Relaxed structures from a DFT study of an Al vacancy near the interface of SiO2 on the polar faces of Al0.25Ga0.75N

They can include metastable forms and reference structures, such as a clean host or a free molecule. Learned potentials proposed many of the starting structures, and made any amorphous part.

A periodic cell (Al19Ga59H6N75O73Si33, charge -2, net moment 1 μB), relaxed in r2SCAN:
265
Lattice="11.4786 0 0 -0.4415 11.4701 0 0.8757 -0.6175 24.9292" pbc="T T T"
N 8.485 7.176 0.495
N 2.295 8.841 0.455
N 4.62 11.062 0.589
N 9.402 4.154 0.682
N 6.234 4.887 0.747
N 3.292 5.711 0.726
N 0.158 6.444 0.709
N 5.412 7.93 0.7
N 1.032 3.389 0.849
N 10.752 9.562 0.846
N 7.782 10.328 0.843
N 1.878 0.412 0.859
N 10.374 1.128 0.928
N 7.224 1.9 0.867
N 4.13 2.686 0.944
Ga 4.091 9.301 1.244
Ga 3.741 0.842 1.333
Ga 8.027 5.4 1.27
Ga 1.918 7.029 1.29
Ga 10.291 7.711 1.252
Ga 7.214 8.516 1.328
Al 1.049 10.064 1.302
Ga 6.788 0.082 1.37
Ga 9.014 2.39 1.419
Ga 2.786 3.965 1.44
Ga 11.155 4.696 1.355
Al 5.017 6.168 1.395
Al 0.595 1.652 1.471
Ga 5.905 3.163 1.511
Al 9.484 10.851 1.452
N 8.042 5.443 3.246
N 10.282 7.718 3.219
N 4.112 9.223 3.228
N 1.109 9.98 3.204
N 6.778 0.081 3.307
N 3.731 0.85 3.292
N 0.635 1.641 3.326
N 11.181 4.687 3.289
N 5.015 6.213 3.285
N 1.982 7.011 3.259
N 7.164 8.479 3.264
N 9.452 10.791 3.314
N 8.984 2.401 3.351
N 5.914 3.2 3.413
N 2.816 3.995 3.361
Ga 1.955 0.323 3.908
Ga 9.405 4.205 3.945
Al 6.328 4.969 3.944
Al 3.27 5.744 3.932
Ga 0.175 6.479 3.904
Ga 8.523 7.218 3.915
Al 5.428 7.983 3.896
Al 2.39 8.758 3.909
Ga 10.791 9.5 3.892
Ga 7.67 10.268 3.94
Ga 10.335 1.118 3.955
Ga 7.218 1.868 3.982
Ga 4.125 2.651 3.974
Ga 1.044 3.432 3.974
Ga 4.576 11.015 3.951
N 1.948 0.33 5.832
N 6.347 4.96 5.827
N 3.248 5.755 5.817
N 5.423 8.017 5.794
N 2.421 8.734 5.814
N 10.794 9.509 5.824
N 10.337 1.104 5.876
N 7.209 1.826 5.9
N 4.121 2.65 5.897
N 1.019 3.441 5.892
N 9.469 4.208 5.877
N 0.21 6.449 5.859
N 8.54 7.239 5.853
N 7.64 10.295 5.877
N 4.606 10.997 5.897
Al 6.778 0.072 6.501
Ga 3.706 0.836 6.521
Ga 0.639 1.617 6.506
Ga 8.997 2.39 6.479
Ga 5.912 3.168 6.51
Ga 2.801 3.974 6.516
Al 11.212 4.695 6.486
Ga 8.105 5.455 6.539
Ga 5.022 6.231 6.546
Al 1.957 6.987 6.467
Ga 10.324 7.738 6.489
Ga 7.183 8.492 6.528
Al 4.147 9.241 6.514
Ga 1.083 10.017 6.507
Ga 9.447 10.77 6.486
N 1.972 6.967 8.344
N 6.79 0.085 8.363
N 3.67 0.893 8.441
N 0.672 1.577 8.433
N 9.002 2.38 8.383
N 5.893 3.186 8.444
N 2.84 3.952 8.441
N 11.229 4.669 8.353
N 10.309 7.763 8.412
N 4.194 9.199 8.405
N 1.095 10.082 8.441
N 9.455 10.757 8.411
N 8.085 5.427 8.476
N 5.094 6.2 8.506
N 7.152 8.457 8.476
Ga 10.336 1.103 8.989
Al 4.13 2.677 8.981
Ga 9.475 4.152 9.044
Ga 0.208 6.486 8.982
Ga 7.654 10.263 9.023
Al 1.97 0.349 9.099
Ga 7.236 1.862 9.052
Ga 1.071 3.39 9.081
Al 6.372 4.9 9.118
Ga 8.549 7.237 9.135
Ga 2.396 8.747 9.104
Ga 10.822 9.522 9.111
Ga 4.575 11.024 9.1
Ga 3.284 5.737 9.178
Al 5.435 7.961 9.197
N 4.094 2.777 10.809
N 11.386 6.436 10.836
N 10.331 1.115 10.892
N 7.679 10.248 10.943
N 1.976 0.39 11.021
N 7.335 1.868 10.982
N 1.055 3.313 11.022
N 9.517 4.057 10.951
N 2.258 8.68 10.953
N 4.608 11.191 10.957
N 6.506 4.747 11.052
N 3.393 5.814 11.143
N 8.531 7.239 11.069
N 5.38 7.809 11.147
N 10.835 9.582 11.076
Ga 9.441 10.805 11.424
Ga 3.797 0.978 11.453
Ga 6.77 0.078 11.555
Al 0.582 1.524 11.616
Al 9.053 2.339 11.592
Ga 5.867 2.956 11.567
Ga 11.272 4.653 11.562
Ga 8.278 5.378 11.63
Ga 2.805 3.99 11.699
Al 3.474 7.675 11.749
Ga 7.152 8.507 11.73
Ga 1.224 10.025 11.723
Ga 5.265 5.936 11.77
Ga 10.347 7.79 11.773
O 5.05 2.004 13.057
O 11.666 0.939 13.223
H 2.766 3.795 13.211
O 6.993 0.018 13.335
O 9.293 2.095 13.293
O 11.431 5.08 13.315
H 10.48 7.877 13.29
O 8.719 5.276 13.377
O 7.467 8.936 13.489
O 1.759 9.872 13.502
O 5.135 5.902 13.629
O 3.402 7.771 13.941
Si 10.264 1.042 14.03
O 9.042 11.023 14.027
Si 7.453 10.425 14.108
Si 10.105 5.242 14.184
Si 2.778 9.262 14.543
Si 5.163 2.318 14.64
O 6.394 3.409 14.733
O 4.114 10.152 14.745
Si 4.145 6.435 14.762
O 2.918 5.42 15.118
O 3.74 2.897 15.178
O 10.135 6.559 15.174
O 10.081 4.031 15.255
O 10.642 1.501 15.547
O 5.462 1.033 15.576
O 1.109 3.352 15.646
O 6.696 10.407 15.575
Si 2.629 3.928 15.732
O 7.71 5.691 15.822
Si 5.151 10.897 15.752
Si 11.037 3.007 16.016
Si 7.071 4.176 15.984
O 2.11 8.975 15.999
Si 8.948 6.713 16.231
O 4.923 6.78 16.204
O 8.686 8.321 16.45
O 11.084 9.526 16.623
O 8.047 3.129 16.728
O 5.814 4.441 16.988
Si 1.075 9.142 17.224
O 4.649 10.489 17.246
O 2.831 4.053 17.311
Si 9.59 9.404 17.26
Si 5.506 5.935 17.523
O 8.808 10.816 17.48
O 10.558 3.12 17.59
O 9.406 6.212 17.709
Si 8.986 3.036 18.044
O 1.028 7.727 18.043
O 1.552 10.334 18.256
O 6.851 6.386 18.385
O 4.337 5.786 18.631
Si 3.169 4.657 18.733
Si 8.513 0.026 18.782
O 8.722 1.621 18.771
O 9.899 8.927 18.789
Si 4.946 10.877 18.782
O 6.968 -0.352 18.883
Si 8.34 5.845 18.869
O 4.656 0.824 19.106
O 8.483 4.228 19.052
O 1.875 5.446 19.3
Si 1.363 6.971 19.445
O 3.615 3.374 19.603
Si 1.774 -0.422 19.71
O 2.2 1.146 19.777
O 4.478 9.638 19.752
Si 3.693 1.806 19.969
O 2.54 7.827 20.142
Si 9.983 9.865 20.116
O 11.276 10.832 20.143
O 8.728 10.867 20.133
O 8.808 6.561 20.243
O 11.51 6.825 20.364
Si 3.303 9.112 20.751
O 2.248 10.339 20.84
Si 10.092 7.142 21.051
O 9.988 8.749 21.273
O 4.326 1.869 21.455
O 5.795 -0.273 22.065
O 3.68 8.686 22.281
O 10.02 6.459 22.543
Si 5.237 1.144 22.559
O 5.342 4.183 23.232
O 1.574 7.311 23.237
O 6.155 8.637 23.174
O 6.432 1.929 23.335
O 11.456 4.312 23.274
O 2.751 4.695 23.345
O 10.227 1.923 23.366
O 8.765 4.077 23.376
O 7.378 6.253 23.415
O 1.551 0.875 23.484
O 4.67 6.606 23.546
Ga 6.01 10.378 23.534
O 8.2 -0.559 23.557
O 8.728 8.339 23.571
Si 2.709 8.384 23.57
O 10.333 10.354 23.602
O 4.126 0.644 23.706
Ga 7.007 3.701 23.736
Ga 1.193 5.576 23.691
Si 8.928 6.754 23.698
O 1.992 9.859 23.667
Si 10.205 3.465 23.797
Ga 11.288 0.591 23.888
Si 4.199 5.07 23.861
Si 6.135 7.239 23.86
Si 2.716 -0.06 24.03
Si 8.863 9.866 24.003
H 8.065 1.248 24.771
H 1.939 2.759 24.754
H 11.576 9.036 24.755
H 5.093 2.103 24.86

A periodic cell (Al19Ga59H6N75O73Si33, charge -2, net moment 1 μB), relaxed in r2SCAN:
265
Lattice="11.4786 0 0 -0.4415 11.4701 0 0.8757 -0.6175 24.9292" pbc="T T T"
N 2.328 8.815 0.436
N 8.514 7.148 0.491
N 4.651 11.042 0.568
N 9.434 4.132 0.663
N 6.267 4.869 0.728
N 3.323 5.691 0.705
N 0.187 6.422 0.689
N 5.443 7.912 0.675
N 1.911 0.399 0.848
N 7.257 1.883 0.847
N 1.062 3.371 0.829
N 10.781 9.54 0.829
N 7.814 10.313 0.84
N 10.406 1.109 0.908
N 4.162 2.67 0.925
Ga 10.323 7.689 1.234
Ga 4.122 9.281 1.218
Ga 6.818 0.068 1.348
Ga 3.774 0.825 1.308
Ga 11.185 4.676 1.335
Ga 8.06 5.375 1.255
Ga 1.949 7.008 1.265
Ga 7.245 8.497 1.308
Al 1.081 10.046 1.27
Ga 9.047 2.369 1.399
Ga 2.817 3.947 1.417
Al 5.048 6.15 1.37
Al 9.519 10.833 1.434
Al 0.624 1.635 1.45
Ga 5.937 3.145 1.487
N 8.075 5.423 3.228
N 2.012 6.991 3.236
N 10.317 7.698 3.2
N 7.2 8.461 3.245
N 4.146 9.206 3.202
N 1.142 9.961 3.177
N 6.812 0.069 3.285
N 3.765 0.833 3.267
N 0.665 1.624 3.305
N 9.016 2.384 3.333
N 2.846 3.974 3.34
N 11.21 4.668 3.27
N 5.046 6.195 3.262
N 9.491 10.775 3.296
N 5.947 3.184 3.389
Ga 1.988 0.305 3.876
Ga 10.367 1.102 3.936
Ga 4.16 2.632 3.946
Ga 1.071 3.413 3.949
Ga 9.435 4.187 3.93
Al 6.36 4.951 3.917
Al 3.3 5.725 3.903
Ga 0.207 6.458 3.881
Ga 8.56 7.197 3.891
Al 5.463 7.967 3.864
Al 2.422 8.74 3.877
Ga 10.827 9.48 3.868
Ga 7.706 10.256 3.909
Ga 4.611 11 3.921
Ga 7.25 1.855 3.962
N 1.983 0.314 5.802
N 6.379 4.944 5.799
N 3.276 5.732 5.789
N 0.243 6.425 5.838
N 8.583 7.216 5.829
N 5.464 8.003 5.761
N 2.457 8.716 5.783
N 10.831 9.487 5.802
N 7.68 10.29 5.846
N 10.368 1.091 5.856
N 7.24 1.82 5.882
N 4.159 2.629 5.87
N 1.041 3.421 5.868
N 9.495 4.194 5.864
N 4.646 10.985 5.866
Al 1.986 6.97 6.436
Al 6.817 0.064 6.474
Ga 3.741 0.816 6.49
Ga 0.672 1.596 6.482
Ga 9.028 2.377 6.463
Ga 5.943 3.16 6.498
Ga 2.827 3.939 6.469
Al 11.237 4.676 6.47
Ga 8.128 5.439 6.527
Ga 5.055 6.214 6.492
Ga 10.365 7.716 6.47
Ga 7.236 8.485 6.474
Al 4.185 9.231 6.465
Ga 1.121 10.002 6.475
Ga 9.488 10.755 6.458
N 6.838 0.085 8.339
N 11.242 4.644 8.345
N 2 6.947 8.312
N 3.709 0.865 8.411
N 0.707 1.552 8.409
N 9.03 2.37 8.368
N 5.915 3.194 8.437
N 2.858 3.898 8.391
N 10.356 7.735 8.402
N 7.221 8.458 8.411
N 4.243 9.2 8.355
N 1.145 10.067 8.406
N 9.509 10.741 8.383
N 8.089 5.418 8.47
N 5.112 6.198 8.454
Ga 10.368 1.092 8.965
Ga 7.26 1.87 9.043
Al 4.16 2.643 8.951
Ga 9.476 4.142 9.041
Ga 3.318 5.675 9.048
Ga 0.214 6.442 8.976
Ga 7.708 10.262 8.989
Al 2.01 0.328 9.079
Ga 1.085 3.358 9.065
Al 6.366 4.92 9.142
Ga 8.588 7.222 9.105
Al 5.502 7.969 9.076
Ga 2.464 8.747 9.059
Ga 10.878 9.503 9.086
Ga 4.629 11.016 9.064
N 4.115 2.718 10.779
N 10.355 1.117 10.865
N 9.49 4.079 10.95
N 0.231 6.423 10.892
N 2.331 8.635 10.912
N 7.756 10.278 10.91
N 4.678 11.162 10.921
N 2.021 0.357 11.007
N 7.338 1.919 10.973
N 1.033 3.265 11.008
N 3.255 5.688 11.021
N 8.639 7.212 11.037
N 5.712 7.776 10.967
N 10.898 9.551 11.048
N 6.367 4.883 11.098
Al 1.948 6.953 11.276
Ga 3.853 0.927 11.435
Ga 9.522 10.799 11.383
Ga 6.826 0.098 11.534
Ga 11.254 4.642 11.544
Al 0.6 1.48 11.608
Al 9.071 2.343 11.585
Ga 5.862 3.027 11.574
Ga 8.208 5.387 11.649
Ga 2.8 3.858 11.657
Ga 10.438 7.732 11.725
Ga 7.347 8.534 11.702
Ga 1.317 9.991 11.72
Ga 5.008 6.163 11.81
O 5.098 2.034 13.049
O 11.663 0.886 13.206
H 2.8 3.807 13.181
H 10.572 7.817 13.246
O 7.029 0.01 13.307
O 9.32 2.085 13.279
O 11.39 5.1 13.299
O 8.685 5.26 13.388
O 7.541 8.935 13.468
O 1.73 9.801 13.5
O 4.957 6.09 13.647
Si 10.272 1.024 14.037
Si 7.465 10.417 14.107
O 9.04 11.025 14.092
Si 10.073 5.249 14.196
Si 5.184 2.332 14.64
O 3.225 7.808 14.552
Si 2.712 9.351 14.67
O 4.047 10.286 14.73
O 6.356 3.48 14.771
Si 4.071 6.479 14.935
O 3.719 2.814 15.156
O 10.08 6.574 15.179
O 10.107 4.043 15.271
O 2.939 5.335 15.252
O 10.658 1.505 15.543
O 6.651 10.357 15.537
O 5.57 1.074 15.572
O 1.125 3.328 15.716
Si 5.137 10.932 15.737
Si 2.664 3.841 15.813
O 7.704 5.66 15.889
Si 11.045 3.002 16.036
Si 7.073 4.147 16.055
O 1.968 9.454 16.113
O 4.962 6.68 16.339
Si 8.921 6.71 16.274
O 8.61 8.305 16.51
O 8.077 3.077 16.735
O 10.907 9.675 16.675
O 5.868 4.352 17.131
O 4.637 10.565 17.244
Si 0.91 9.375 17.293
Si 9.441 9.44 17.326
O 2.942 3.862 17.392
O 10.569 3.099 17.609
Si 5.515 5.845 17.645
O 8.567 10.792 17.558
O 9.409 6.221 17.749
O 0.939 7.908 18.026
Si 9.002 3.009 18.067
O 1.307 10.519 18.399
O 6.851 6.345 18.485
O 4.335 5.69 18.742
Si 5.237 -0.458 18.781
O 8.757 1.62 18.844
Si 3.095 4.64 18.769
O 9.82 8.988 18.849
Si 8.366 0.06 18.872
Si 8.354 5.819 18.91
O 6.787 -0.104 18.998
O 4.39 0.908 19.054
O 8.503 4.205 19.066
O 1.778 5.533 19.074
Si 1.313 7.055 19.357
O 4.338 9.766 19.745
O 3.361 3.437 19.811
Si 1.593 -0.359 19.9
O 2.052 1.186 20.072
Si 3.546 1.857 20.074
O 2.537 7.825 20.078
Si 9.845 9.89 20.201
O 8.537 10.825 20.207
O 8.823 6.518 20.29
O 11.509 6.893 20.347
O 11.093 10.91 20.344
Si 3.218 9.133 20.736
O 2.084 10.275 20.925
Si 10.096 7.146 21.067
O 9.9 8.737 21.319
O 4.38 1.877 21.459
O 5.83 -0.282 22.055
O 3.669 8.675 22.24
Si 5.277 1.133 22.555
O 10.073 6.455 22.561
O 6.166 8.614 23.141
O 5.374 4.165 23.215
O 1.595 7.289 23.225
O 6.47 1.914 23.337
O 11.493 4.278 23.254
O 2.778 4.674 23.329
O 10.247 1.896 23.352
O 8.802 4.067 23.36
O 7.406 6.225 23.397
O 1.578 0.848 23.468
O 4.694 6.589 23.524
Si 2.733 8.359 23.55
Ga 6.042 10.354 23.512
O 7.79 10.884 23.547
O 8.727 8.306 23.602
O 10.361 10.32 23.6
O 4.156 0.622 23.692
Ga 7.041 3.692 23.717
Ga 1.218 5.553 23.67
Si 8.956 6.721 23.697
O 2.017 9.832 23.688
Si 10.238 3.44 23.778
Si 4.228 5.051 23.838
Si 6.163 7.219 23.833
Ga 11.313 0.563 23.864
Si 2.746 -0.08 24.019
Si 8.89 9.838 24.002
H 1.967 2.743 24.733
H 11.602 9.012 24.738
H 8.098 1.233 24.751
H 5.127 2.09 24.841

A periodic cell (Al19Ga59H6N75O73Si33, charge +1), relaxed in r2SCAN:
265
Lattice="11.4786 0 0 -0.4415 11.4701 0 0.8757 -0.6175 24.9292" pbc="T T T"
N 8.505 7.168 0.508
N 2.318 8.834 0.475
N 4.642 11.063 0.614
N 9.427 4.155 0.713
N 0.18 6.442 0.739
N 5.43 7.929 0.723
N 6.256 4.887 0.776
N 3.31 5.708 0.759
N 1.905 0.415 0.884
N 7.25 1.904 0.894
N 1.054 3.392 0.878
N 10.776 9.561 0.868
N 7.807 10.325 0.874
N 10.398 1.129 0.958
N 4.153 2.687 0.97
Ga 4.111 9.301 1.247
Ga 3.766 0.843 1.34
Ga 8.05 5.4 1.279
Ga 1.94 7.031 1.3
Ga 10.312 7.71 1.254
Ga 7.237 8.511 1.33
Al 1.075 10.064 1.303
Ga 6.813 0.083 1.372
Ga 9.041 2.393 1.434
Ga 11.177 4.697 1.375
Al 5.038 6.169 1.408
Al 0.62 1.655 1.485
Ga 5.928 3.165 1.524
Ga 2.806 3.965 1.459
Al 9.511 10.851 1.462
N 10.313 7.723 3.239
N 1.135 9.986 3.224
N 6.804 0.09 3.327
N 3.757 0.855 3.319
N 11.208 4.693 3.324
N 8.074 5.448 3.278
N 5.04 6.218 3.311
N 2.006 7.016 3.289
N 7.194 8.48 3.286
N 4.139 9.227 3.252
N 9.485 10.796 3.337
N 0.663 1.653 3.355
N 9.012 2.413 3.384
N 5.938 3.206 3.44
N 2.836 3.995 3.395
Ga 1.978 0.326 3.905
Al 6.356 4.978 3.945
Al 3.295 5.748 3.932
Ga 0.201 6.486 3.908
Ga 8.56 7.224 3.918
Al 5.456 7.989 3.896
Al 2.416 8.765 3.91
Ga 10.822 9.501 3.893
Ga 7.7 10.275 3.924
Ga 4.604 11.016 3.943
Ga 10.362 1.126 3.953
Ga 7.245 1.876 3.981
Ga 4.149 2.656 3.974
Ga 1.063 3.443 3.997
Ga 9.437 4.217 3.967
N 6.377 4.976 5.846
N 3.276 5.757 5.834
N 5.456 8.027 5.82
N 2.448 8.744 5.837
N 10.827 9.514 5.848
N 1.972 0.34 5.854
N 10.367 1.121 5.892
N 7.238 1.843 5.922
N 4.149 2.661 5.923
N 1.035 3.463 5.947
N 9.511 4.229 5.933
N 0.244 6.463 5.889
N 8.594 7.25 5.88
N 7.673 10.313 5.879
N 4.635 11.001 5.919
Al 6.812 0.083 6.477
Ga 3.734 0.843 6.491
Ga 0.663 1.628 6.504
Ga 9.029 2.405 6.469
Ga 5.942 3.187 6.497
Ga 2.829 3.981 6.509
Al 11.248 4.74 6.535
Ga 8.131 5.475 6.538
Ga 5.044 6.237 6.526
Al 1.987 6.992 6.452
Ga 10.378 7.747 6.512
Ga 7.237 8.51 6.489
Al 4.17 9.246 6.497
Ga 1.109 10.028 6.504
Ga 9.48 10.784 6.458
N 2.031 6.967 8.338
N 6.819 0.102 8.367
N 3.706 0.893 8.438
N 9.029 2.404 8.396
N 7.233 8.477 8.446
N 4.208 9.204 8.445
N 9.49 10.784 8.396
N 0.703 1.587 8.457
N 5.916 3.216 8.456
N 2.862 3.952 8.465
N 11.275 4.755 8.476
N 8.101 5.454 8.504
N 5.101 6.213 8.517
N 10.395 7.776 8.477
N 1.134 10.085 8.473
Al 4.164 2.673 8.948
Ga 10.356 1.113 8.979
Ga 7.25 1.895 9.014
Ga 9.484 4.182 9.019
Ga 7.711 10.284 8.99
Ga 4.604 11.036 9.014
Al 2.011 0.357 9.086
Ga 1.093 3.396 9.067
Al 6.378 4.938 9.127
Ga 0.308 6.569 9.107
Ga 8.621 7.253 9.11
Al 5.528 7.974 9.123
Ga 2.41 8.719 9.06
Ga 10.83 9.574 9.12
Ga 3.305 5.731 9.159
N 4.115 2.729 10.785
N 5.074 -0.255 10.903
N 10.323 1.156 10.887
N 9.465 4.071 10.941
N 1.847 8.396 10.926
N 7.72 10.289 10.917
N 2.029 0.362 11.034
N 7.282 1.896 10.974
N 1.063 3.258 11.038
N 0.711 7.21 11.014
N 5.72 7.799 11
N 6.425 4.859 11.093
N 8.744 7.231 11.057
N 10.793 9.706 11.097
N 3.304 5.721 11.182
Ga 6.81 0.07 11.534
Ga 9.413 10.887 11.543
Ga 3.813 0.98 11.563
Al 0.584 1.46 11.599
Al 9.009 2.332 11.567
Ga 5.846 3.028 11.583
Ga 8.233 5.428 11.632
Ga 2.828 3.872 11.709
Ga 11.163 4.312 11.681
Ga 7.351 8.517 11.683
Ga 1.122 10.065 11.726
Ga 5.132 6.151 11.794
Ga 10.464 7.923 11.837
Al 2.295 7.015 12.067
O 4.975 1.902 13.009
O 11.346 5.398 13.087
O 11.664 0.938 13.217
H 2.753 3.645 13.212
O 6.953 -0.052 13.304
O 9.295 2.127 13.256
O 8.686 5.213 13.354
H 10.517 8.021 13.361
O 1.783 9.852 13.418
O 7.556 8.892 13.451
O 5.035 5.981 13.628
O 2.979 7.54 13.902
O 9.028 11.03 13.851
Si 10.244 1.056 14.002
Si 10.076 5.319 14.136
Si 7.44 10.37 14.075
Si 2.683 9.157 14.523
Si 5.115 2.186 14.622
O 6.313 3.317 14.673
O 4.135 9.851 14.71
Si 3.991 6.331 14.782
O 10.266 4.036 15.071
O 2.836 5.228 15.054
O 10.055 6.592 15.137
O 3.701 2.744 15.175
O 5.39 0.845 15.463
O 10.544 1.477 15.528
O 6.677 10.307 15.521
O 1.115 3.164 15.657
O 7.628 5.689 15.713
Si 5.106 10.72 15.72
Si 2.61 3.767 15.771
Si 6.994 4.17 15.896
Si 11.018 2.968 15.993
O 1.988 8.98 15.96
O 4.731 6.731 16.204
Si 8.84 6.716 16.193
O 8.591 8.317 16.411
O 8.041 3.169 16.597
O 10.994 9.496 16.597
O 5.733 4.428 16.889
Si 0.979 9.126 17.226
Si 9.503 9.386 17.244
O 4.595 10.383 17.213
O 2.822 3.977 17.322
O 8.728 10.803 17.423
O 10.485 3.157 17.522
Si 5.406 5.889 17.512
O 9.31 6.181 17.645
Si 8.907 3.041 17.969
O 0.968 7.7 18.013
O 1.467 10.315 18.242
O 6.77 6.364 18.314
O 4.283 5.706 18.647
Si 8.436 0.021 18.726
O 8.637 1.616 18.657
O 6.891 -0.359 18.817
Si 3.095 4.598 18.762
Si 8.256 5.827 18.828
O 9.802 8.911 18.767
Si 4.874 10.834 18.753
O 4.561 0.775 19.047
O 8.375 4.206 18.98
O 1.788 5.408 19.252
Si 1.3 6.943 19.422
O 3.522 3.322 19.635
Si 1.702 -0.47 19.721
O 4.422 9.607 19.736
O 2.139 1.091 19.814
Si 3.635 1.746 19.975
O 2.506 7.765 20.109
Si 9.888 9.852 20.098
O 11.202 10.786 20.14
O 8.656 10.885 20.08
O 8.745 6.526 20.196
O 11.442 6.838 20.333
Si 3.254 9.056 20.733
O 2.175 10.26 20.829
Si 10.016 7.127 21.022
O 9.86 8.731 21.249
O 4.33 1.81 21.431
O 5.82 -0.284 22.076
O 3.661 8.641 22.256
O 9.974 6.442 22.51
Si 5.25 1.134 22.558
O 6.142 8.634 23.199
O 6.444 1.929 23.328
O 5.349 4.168 23.266
O 11.46 4.324 23.298
O 1.568 7.31 23.273
O 10.236 1.919 23.406
O 8.781 4.084 23.417
O 2.759 4.679 23.383
O 7.374 6.24 23.437
O 1.57 0.873 23.517
Ga 6.033 10.376 23.547
O 8.221 -0.563 23.593
O 4.672 6.598 23.575
O 8.728 8.326 23.611
Si 2.723 8.37 23.573
O 10.356 10.34 23.633
O 4.152 0.644 23.722
Ga 7.023 3.701 23.744
Ga 1.208 5.572 23.711
Si 8.928 6.736 23.702
O 2.033 9.856 23.694
Si 10.223 3.464 23.822
Ga 11.305 0.584 23.902
Si 4.208 5.061 23.888
Si 6.138 7.233 23.878
Si 2.742 -0.06 24.048
Si 8.883 9.855 24.026
H 8.099 1.256 24.797
H 1.961 2.767 24.782
H 11.598 9.035 24.775
H 5.108 2.104 24.883
